Simulation summary

Within PBEsol, YScPt4Al2 (P-6m2) is found to have an elastic stiffness c33 of 216.2 GPa, an elastic stiffness c44 of 54.91 GPa, a νH of 0.347, a polycrystalline longitudinal elastic wave velocity vl of 4.384 km s⁻¹, a transverse acoustic velocity vT in polycrystalline form of 2.122 km s⁻¹ and a ΘD (elastic) of 273.6 K. Within PBEsol, monoclinic Ba2SrAu3O6 (C2/m) is found to have a DOS within ~0.4 eV of EF of 1.075 states/eV per atom, a G_Hill of 12.10 GPa, a Hill Young's modulus EH of 33.82 GPa, a highest Gamma-point phonon wavenumber of the calculated cell of 672.4 cm⁻¹, a mixing enthalpy with respect to R-3m BaAuO2 and R-3m SrAuO2 of 1.410 meV per atom and a νH of 0.398. Within r2SCAN, SrCaAl (P4/nmm) is found to have a calculated density of 2.381 g/cc, an average nearest-neighbor distance of 3.326 angstrom, a lattice constant a of 4.967 angstrom, a lattice constant c of 8.747 angstrom and a ⟨d⟩ from the Al site to its 9 NNs of 3.464 angstrom. Within LDA, CuAg (P4/nmm) (remark: doubtful) is found to have an average Fermi velocity of 11.37 10⁵ m/s.